Simulation summary

r²SCAN run on Ba2Lu2Se5 (Cmc2_1) finished: mean atomic volume = 30.0 Å³/atom
r²SCAN run on B2C2Sr (P4/mbm) finished: mean atomic volume = 11.9 Å³/atom
r²SCAN run on Co2GeTa (I4/mmm) finished: mean atomic volume = 12.9 Å³/atom
r²SCAN run on BCo12Ir17Mn3 (P3m1) finished: mean atomic volume = 13.1 Å³/atom
r²SCAN run on B3Hf6Tl4 (P-3m1) finished: mean atomic volume = 19.6 Å³/atom
r2SCAN+rVV10 run on Sr7PbO8 (Fm-3m) finished: mean atomic volume = 17.0 Å³/atom
r2SCAN+U run on Cu2Mo3O12 (R-3c) finished: mean atomic volume = 16.7 Å³/atom
r²SCAN run on Be2Si2TaZr (P-3m1) finished: mean atomic volume = 13.6 Å³/atom
r²SCAN run on AuRuTa2 (Pmma) finished: mean atomic volume = 16.7 Å³/atom
r²SCAN run on AsNiSc (Pnma) finished: mean atomic volume = 15.1 Å³/atom
HSE run on Be2F6Mg (C2) finished: mean atomic volume = 13.8 Å³/atom
r²SCAN run on Cl5GdILa17O24 (P1) finished: mean atomic volume = 20.3 Å³/atom
r2SCAN+rVV10 run on AlMn2N3 (Cm) finished: mean atomic volume = 9.8 Å³/atom
r²SCAN run on Al2Te3 (I-42d) finished: mean atomic volume = 69.9 Å³/atom
r2SCAN+rVV10 run on Li2VF6 (P42/mnm) finished: mean atomic volume = 10.1 Å³/atom
r²SCAN run on O10SnTa2Te (P1) finished: mean atomic volume = 11.8 Å³/atom
r²SCAN run on CEr2N2O2 (P-3m1) finished: mean atomic volume = 13.4 Å³/atom
r²SCAN run on Ag2GeHgS2Se2 (P1) finished: mean atomic volume = 24.6 Å³/atom
r2SCAN+rVV10 run on K2O3Ti (Cmcm) finished: mean atomic volume = 15.6 Å³/atom
r²SCAN run on Al2P2SZn (Pmn2_1) finished: mean atomic volume = 20.2 Å³/atom
r2SCAN+rVV10 run on Br2Cl14CsMg5Rb5 (I4mm) finished: mean atomic volume = 26.4 Å³/atom
r²SCAN run on Heusler Rh2SnTi finished: mean atomic volume = 15.7 Å³/atom
r²SCAN run on Fe4Mn4Si7 (I4/mmm) finished: mean atomic volume = 12.3 Å³/atom
r2SCAN+rVV10 run on RbK2NaMg6Sn2O12 (Cmcm) finished: mean atomic volume = 11.6 Å³/atom